First-principles data

Calculations on an O vacancy with added 2 H near the interface of amorphous HfO2 on amorphous SiO2 (1.5 Å into the amorphous SiO2 from interface 1) with HISS (remark: one site in one model; shallow levels aren't counted; the passivant doesn't stay bonded at the defect; includes a wider rearrangement of the stack; its depth differs with its charge) yield an equilibrium trap charge state with EF at Ev of a-HfO2 of 4 e and a most stable charge state when EF lies at the CBM of a-HfO2 of 0.00 e.

Calculations on oxygen interstitial near the heterointerface of an amorphous HfO2 film on amorphous Al2O3 (a-HfO2, 3.2 Å from interface 2, neighbours 1 Al + 1 Hf + 1 O at q = +2, 1 Al + 2 Hf at q = -2) with HSE06 (remark: one site in one model; shallow levels aren't counted; includes a wider rearrangement of the stack; its depth differs with its charge) yield an equilibrium trap charge state with EF at Ev of a-HfO2 of 2 e and a most stable charge state when EF lies at the CBM of a-HfO2 of -2 e.